Mo₂AlNi (Pmm2), external pressure of 8 GPa
functional: LAK
N(EF): 0.996 states/eV per atom
⟨vF⟩: 2.484 10⁵ m/s

HfCl3 (C2/m)
functional: rev-vdW-DF2
N(EF): 0.725 states/eV per atom
relative energy vs. the P-31m polymorph: -9.59 meV per atom

HfZr₃N₄ (P4/mmm), (001) in-plane biaxial strain of +2.4%
functional: RPBE
N(EF): 0.321 states/eV per atom

Pd₃Zn₃Al₂ (Pmm2), external pressure of 12 GPa
functional: LAK
N(EF): 0.258 states/eV per atom

Ba₂ZrMnO₆ (P4/mmm)
functional: AM05
remark: not the ground state
N(EF): 0.169 states/eV per atom
spin polarization near the Fermi level: 99.99 %
maximum local spin moment: 2.779 Bohr magnetons

CoPtPdZn (Pmm2), (100) in-plane biaxial strain of -1%
functional: GGA-PBE
N(EF): 0.885 states/eV per atom
⟨vF⟩: 2.714 10⁵ m/s
spin polarization near the Fermi level: -70.98 %
maximum local spin moment: 1.970 Bohr magnetons
total energy per atom referenced to zero strain: 2.674 meV per atom
mean in-plane stress σ∥ (positive = tensile): -3.045 GPa

MnFeBr₄, sheet, cell parameters taken from MnFeCl₄
functional: PBEsol+U
N(EF): 0.681 states/eV per atom
spin polarization near the Fermi level: -100 %
maximum local spin moment: 4.555 Bohr magnetons

BePr3PS4 (P-43m)
functional: GGA-PBEsol
N(EF): 2.697 states/eV per atom
spin polarization near the Fermi level: 100 %
maximum local spin moment: 1.917 Bohr magnetons

Cu₅NiSn₂ (Amm2), external pressure of 5 GPa
functional: DFT-LDA
N(EF): 0.374 states/eV per atom

CaGa₂ (P6/mmm)
functional: WC
N(EF): 0.427 states/eV per atom
⟨vF⟩: 7.251 10⁵ m/s

NiSi (Pmmn)
functional: MS2
N(EF): 0.251 states/eV per atom
⟨vF⟩: 5.853 10⁵ m/s

LaYPt4Sn4 (P4mm)
functional: r²SCAN
N(EF): 0.460 states/eV per atom

ScGaSe₂Te (R3m)
functional: DFT-LDA
N(EF): 0.374 states/eV per atom

D019 MgCd3 (P63/mmc)
functional: GGA-PBE
N(EF): 0.319 states/eV per atom

W₂NbC₃ (P-3m1), cell parameters taken from Ta₂NbC₃
functional: DFT-LDA
N(EF): 0.454 states/eV per atom

VCr2 (P-3m1)
functional: GGA-PBEsol
N(EF): 1.079 states/eV per atom
⟨vF⟩: 3.636 10⁵ m/s